DFT results

Compound & Space group & Case & Functional & Remark & Result \\
\hline
c-In2O3 & - & copper on the indium site (Cu_In), charge +1, spin 3/2, on the In site with 6 O at a mean 2.18 Å, about C1 symmetry, nucleus: Cu with 6 O at 1.99 to 2.08 Å, part of the defect and with the most spin & PBEsol on HSE06 geometries & not checked against measurements; the ground state is unsure; not a gapped ground state in this method & ⁶³Cu quadrupole coupling constant CQ 4.37 MHz \\
4H-SiC & P63mc & Cu on Si's site, 4H polytype, charge +1, spin 1, on the hexagonal site of Si, about C1 symmetry, nucleus: Cu with 4 C at 2.00 to 2.02 Å, part of the defect, 2.01 Å from the atom with the most spin & PBEsol on HSE06 geometries & not checked against measurements & ⁶³Cu quadrupole coupling constant CQ -32.6 MHz \\
rutile TiO2 & No. 136 & copper on the titanium site (Cu_Ti), charge +2, spin 5/2, about C1 symmetry, nucleus: Cu with 6 O at 1.95 to 1.97 Å, part of the defect and with the most spin & DD-PBE0 on HSE06 geometries & not checked against measurements; a lower, rearranged state exists & ⁶³Cu quadrupole coupling constant CQ 7.65 MHz \\
diamond cubic Si & Fd-3m & Cu on Si's site, charge 0, spin 1/2, about Cs symmetry, nucleus: Cu with 4 Si at 2.28 to 2.37 Å, part of the defect, 2.37 Å from the atom with the most spin & HSE06 & not checked against measurements; not the lowest state that a search found; not HSE06's ground state; may be spin-contaminated; sensitive to the k-mesh; rough, as it's sensitive to the k-mesh & ⁶³Cu quadrupole coupling constant CQ 45.3 MHz; asymmetry parameter of the electric-field-gradient (EFG) tensor 0.44 \\
wurtzite ZnO & P63mc & Cu on Zn's site next to interstitial H, charge +1, spin 1/2, about Cs symmetry, nucleus: Cu with 3 O at 1.84 to 1.90 Å and 1 H at 1.99 Å, part of the defect and with the most spin & PBEsol on HSE06 geometries & not checked against measurements; rough, as it's sensitive to the k-mesh & ⁶³Cu quadrupole coupling constant CQ -7.17 MHz \\
α-quartz SiO2 & No. 154 & copper interstitial (Cu_i), charge +2, spin 1/2, about C1 symmetry, nucleus: Cu with 4 O at 1.89 to 2.26 Å, part of the defect and with the most spin & r2SCAN on HSE06 geometries & not checked against measurements & ⁶³Cu quadrupole coupling constant CQ -68.8 MHz \\
C & Fd-3m & Cu on C's site, charge -2, spin 1/2, about Cs symmetry, nucleus: Cu with 6 C at 1.78 to 2.49 Å, part of the defect and with the most spin & r2SCAN on HSE06 geometries & not checked against measurements & ⁶³Cu quadrupole coupling constant CQ -134 MHz \\
Si2N2O & No. 36 & copper on the silicon site (Cu_Si), charge -2, spin 1/2, about C1 symmetry, nucleus: Cu with 1 O at 1.85 Å and 3 N at 1.89 to 2.02 Å, part of the defect and with the most spin & DD-PBE0 on HSE06 geometries & not checked against measurements & ⁶³Cu quadrupole coupling constant CQ 110 MHz \\
alpha-Al2O3 & No. 167 & copper on the aluminum site (Cu_Al), charge 0, spin 1, about C3 symmetry, nucleus: Cu with 6 O at 1.93 to 2.00 Å, part of the defect and with the most spin & PBEsol on HSE06 geometries & not checked against measurements & ⁶³Cu quadrupole coupling constant CQ -0.61 MHz \\
zinc-blende SiGe & F-43m & interstitial Cu, an ordered alloy, charge 0, spin 1/2, about Td symmetry, nucleus: Cu with 4 Si at 2.45 Å and 6 Ge at 2.80 to 2.81 Å, part of the defect and with the most spin & DD-PBE0 on HSE06 geometries & not checked against measurements; probably depends on the cell's size & ⁶³Cu quadrupole coupling constant CQ 0.00 MHz \\
baddeleyite-type HfO2 & - & copper on the hafnium site (Cu_Hf), charge -2, spin 1/2, about C1 symmetry, nucleus: Cu with 4 O at 1.91 to 2.11 Å, part of the defect and with the most spin & HSE06 & not checked against measurements & ⁶³Cu quadrupole coupling constant CQ 74.8 MHz; asymmetry parameter of the electric-field-gradient (EFG) tensor 0.43 \\
wurtzite GaN & No. 186 & copper on the gallium site (Cu_Ga), charge +1, spin 3/2, about C3v symmetry, nucleus: Cu with 4 N at 1.96 Å, part of the defect and with the most spin & r2SCAN on HSE06 geometries & not checked against measurements & ⁶³Cu quadrupole coupling constant CQ -3.60 MHz \\